Computed values

| Crystal | Symmetry | Case | Method | Remark | Energy of substitution [eV] |
|---|---|---|---|---|---|
| CCoFe2Ga | P2/m | boron on the carbon site, substitution level 1/6 | HSE06 hybrid DFT | - | -0.18 |
| Pb3Zr2TiO9 | Cm | Ag substituting for Pb (7-fold site), 1 in 9 | MACE-MPA-0 (machine-learned potential) | - | 2.44 |
| MoS5Te3W3 | Pm | chlorine on the sulfur site (site 4 of 5), substitution level 1/10 | rVV10 | - | 1.03 |
| Ag2HgS4Sn | Pmn2_1 | indium on the tin site, substitution level 1/4 | HSE06 hybrid DFT | doubtful: it includes the strain energy of another functional's geometry | 0.60 |
| AlLaMgY | F-43m | barium on the lanthanum site, substitution level 1/8 | MACE-MPA-0 (machine-learned potential) | - | 1.08 |
| C15 Co2Ti | - | zinc on the titanium site, substitution level 1/8 | HSE06 hybrid DFT | - | 0.82 |
| ZrZn3 | Pm-3m | W substituting for Zr, 1 in 8 | r²SCAN+SOC | - | 1.51 |
| Ge2SbTe4 | P-1 | I substituting for Te (5-fold site), 1 in 20 | AM05 | doubtful: it includes the strain energy of another functional's geometry | -0.64 |
| Fe2Nb8PdSb4 | C2 | hafnium on the niobium site, substitution level 1/16 | DFT (PBEsol) | - | -0.38 |
| AgO2Sr | C2/m | platinum on the silver site (10-fold site), substitution level 1/6 | MACE-MPA-0 (machine-learned potential) | - | -0.87 |
| In7Pd3 | Im-3m | tin on the indium site (4-fold site), substitution level 1/28 | HSE06 hybrid DFT | doubtful: it includes the strain energy of another functional's geometry | 0.14 |
| N2Zr3 | C2/m | hafnium on the zirconium site (site 1 of 2), substitution level 1/21 | DFT-LDA | doubtful: it includes the strain energy of another functional's geometry | 0.11 |
| Pd (palladium) | - | substitutional silicon dopant, substitution level 1/27 | HSE06 hybrid DFT | - | -2.67 |
| NbW3S5Te3 | P3m1 | As substituting for S (site 3 of 5), 1 in 15 | HSE06+D3(BJ) | - | 1.70 |
| L10 VIr | P4/mmm | Al substituting for Ir, 1 in 16 | r²SCAN+rVV10 | - | -0.05 |
| RbKAuP | P21/m | Pb substituting for Au, 1 in 8 | DFT (PBEsol) | doubtful | 1.59 |
| Al5Mo | C2/c | manganese on the aluminum site (next to 9 Al and 3 Mo), substitution level 1/30 | r2SCAN meta-GGA | - | -0.09 |
| YbNi2B2C (ytterbium nickel borocarbide) | I4/mmm | phosphorus on the carbon site, substitution level 1/5 | PET-OMat-S (machine-learned potential) | - | 1.39 |
| N3Ti4 | Cmmm | molybdenum on the titanium site (5-fold site), substitution level 1/16 | r2SCAN meta-GGA | - | 2.63 |
| AsGa5InSb5 | P3m1 | selenium on the antimony site (site 1 of 5), substitution level 1/20 | HSE06 hybrid DFT | doubtful: it includes the strain energy of another functional's geometry | 0.01 |
| ScAlO3 perovskite | Pnma | Ca substituting for Sc, 1 in 8 | r2SCAN meta-GGA | - | 4.35 |
| Nb3Te4 | P63/m | Mo substituting for Nb, 1 in 12 | MACE-MPA-0 (machine-learned potential) | - | 1.14 |
| Sr2AgGeSi2 | Fmmm | C substituting for Si, 1 in 8 | rSCAN | doubtful: it includes the strain energy of another functional's geometry | 2.50 |
| Ga4Se3S | Pmc21 | As substituting for Se (site 3 of 3), 1 in 12 | r²SCAN+rVV10 | - | 1.75 |
| Sb4Se3Te3 | Cm | I substituting for Te (site 2 of 3), 1 in 9 | rVV10 | - | -0.26 |
| Al2Ga6P7Sb | P1 | magnesium on the aluminum site (next to 2 P and 2 Sb), substitution level 1/4 | PET-OMat-S (machine-learned potential) | - | 0.38 |
| MgGeAs2 | I-42d | Ga substituting for Ge, 1 in 8 | PBEsol+D3(BJ) | doubtful: it includes the strain energy of another functional's geometry | 0.29 |
| HfPtTe8Zr2 | P3m1 | bismuth on the tellurium site (site 3 of 8), substitution level 1/32 | optB86b-vdW | doubtful: it includes the strain energy of another functional's geometry | 1.47 |
| orthorhombic SiSe2 | Ibam | Ir substituting for Si, 1 in 12 | optPBE-vdW | doubtful: it includes the strain energy of another functional's geometry | 2.20 |
| Ag2O4P | Fddd | sulfur on the phosphorus site, substitution level 1/6 | DFT (PBEsol) | - | 2.37 |
| chalcopyrite copper indium sulfide | - | bismuth on the copper site, substitution level 1/8 | r2SCAN meta-GGA | - | 2.48 |
| MoTa2W | F-43m | niobium on the molybdenum site, substitution level 1/8 | r2SCAN meta-GGA | - | 0.19 |